Simulation summary

NdNiSb2 (P4/nmm) / r2SCAN (remark: 4f moments left out) / magnetic moment 0.00 μ_B/atom
CaAg2GeS4 (P-42m, No. 111) / r2SCAN / magnetic moment 0.00 μ_B/atom
orthorhombic NaTaO3 (Pnma, No. 62) / HSE06 / magnetic moment 0.00 μ_B/atom
GeNb5Se8 (C2/m, No. 12) / r2SCAN / magnetic moment 0.00 μ_B/atom
PtTe5 (P-3m1, No. 164) / r2SCAN / magnetic moment 0.00 μ_B/atom
SrRh2Sb2 (P4/nmm) / r2SCAN+rVV10 (remark: the magnetic order is undecided) / magnetic moment 0.00 μ_B/atom
ScIr2B2 (Fddd, No. 70) / r2SCAN / magnetic moment 0.00 μ_B/atom
InAl7Sb8 (F-43m, No. 216) / r2SCAN+rVV10 / magnetic moment 0.00 μ_B/atom